| formula | system | method | remark | result |
|---|---|---|---|---|
| ZrO2 with the antipolar Pbca structure | clamped to the polar phase's (111) plane at -2% biaxial strain, in its own lowest orientation | r²SCAN+rVV10 | - | effective coordination number of Zr 6.8; average bond length of Zr 2.136 Å; effective coordination number of O 3.4; average bond length of O 2.134 Å |
| tetragonal (P42/nmc) HfO2 with Zr on 50% of the cation sites | stress-free, one quasi-random Hf16Zr16O64 cell | r²SCAN+rVV10 | - | effective coordination number of Zr 6.7; average bond length of Zr 2.153 Å; effective coordination number of Hf 6.6; average bond length of Hf 2.141 Å; effective coordination number of O 3.3; average bond length of O 2.147 Å |
| t-ZrO2 (P42/nmc) with 6.25% N on the anion sites and 3.12% compensating O vacancies (per O site) | stress-free, Zr32O58N4 cell | r²SCAN+rVV10 | - | effective coordination number of Zr 6.8; average bond length of Zr 2.165 Å; effective coordination number of O 3.5; average bond length of O 2.164 Å; effective coordination number of N 3.9; average bond length of N 2.174 Å |
| monoclinic (P21/c) ZrO2 with N on 3.12% of the anion sites and compensating vacancies on 1.56% of the O sites | clamped to the polar phase's (111) plane at 0% biaxial strain, in its own lowest orientation, Zr32O61N2 cell | r²SCAN+rVV10 | the monoclinic phase is strongly distorted | effective coordination number of Zr 6.2; average bond length of Zr 2.134 Å; effective coordination number of N 3.6; average bond length of N 2.146 Å; effective coordination number of O 3.2; average bond length of O 2.136 Å |
| BaZrO3 with the perovskite structure | (001) film at +1% biaxial strain, space group Fmmm | r²SCAN+rVV10 | not checked against measurements; its symmetry isn't settled | effective coordination number of Zr 6; maximum Zr displacement from the ideal position 0.00 Å; maximum O displacement from the ideal position 0.10 Å |
| superlattice of alternating rutile TiO2 and ZrO2 layers in the (110) orientation | 3 and 1 cation planes in turn, stress-free, space group Pm | r²SCAN+rVV10 | not checked against measurements; the rutile cell can't hold a distortion that may lower it; functionals give different space groups | effective coordination number of Zr 5.9; maximum Zr displacement from the ideal position 0.01 Å; maximum O displacement from the ideal position 0.13 Å |
| Zr-substituted HfO2 with the tetragonal P42/nmc structure and an Zr cation fraction of 25% | stress-free, one quasi-random Hf24Zr8O64 cell | r²SCAN+rVV10 | - | effective coordination number of Zr 6.7; average bond length of Zr 2.152 Å; effective coordination number of Hf 6.6; average bond length of Hf 2.140 Å; effective coordination number of O 3.3; average bond length of O 2.143 Å |
| orthorhombic Pca2_1 HfO2:Zr with Zr on 75% of cation sites and the dopants put into adjacent cation planes in turn, the planes normal to the polar phase's c axis | stress-free, Zr24Hf8O64 cell | r²SCAN+rVV10 | - | effective coordination number of Zr 6.8; average bond length of Zr 2.146 Å; effective coordination number of Hf 6.8; average bond length of Hf 2.134 Å; effective coordination number of O 3.4; average bond length of O 2.142 Å |
| tetragonal (P42/nmc) ZrO2 with uncompensated vacancies on 1.56% of the O sites | clamped to the polar phase's (001) plane at +2% biaxial strain, in its own lowest orientation, Zr32O63 cell | r²SCAN+rVV10 | the tetragonal cell is distorted, and is tetragonal only on average | effective coordination number of Zr 6.4; average bond length of Zr 2.133 Å; effective coordination number of O 3.3; average bond length of O 2.136 Å |
| monoclinic (P21/c) ZrO2 with Se on 1.56% of the anion sites | stress-free, Zr32O63Se cell | r²SCAN+rVV10 | - | effective coordination number of Zr 6.7; average bond length of Zr 2.148 Å; effective coordination number of O 3.4; average bond length of O 2.147 Å; effective coordination number of Se 3.8; average bond length of Se 2.587 Å |
| tetragonal (P42/nmc) ZrO2 with N on 1.56% of the anion sites and F on 1.56% of the anion sites | stress-free, Zr32O62NF cell | r²SCAN+rVV10 | - | effective coordination number of Zr 6.7; average bond length of Zr 2.156 Å; effective coordination number of O 3.3; average bond length of O 2.156 Å; effective coordination number of N 3.8; average bond length of N 2.114 Å |
| perovskite-phase SrTiO3 with Zr occupying 1 of the Ti sites in 4 formula units | (001) film clamped to the lattice of LaNiO3, space group P4 | r²SCAN+rVV10 | not checked against measurements; for one orientation of the dopants | effective coordination number of Zr 5.9; maximum Zr displacement from the ideal position 0.05 Å; average Ti bond length 1.918 Å; shortest Ti–X bond (X = any bonded atom) 1.838 Å; effective coordination number of Ti 5.5; maximum Ti displacement from the ideal position 0.20 Å |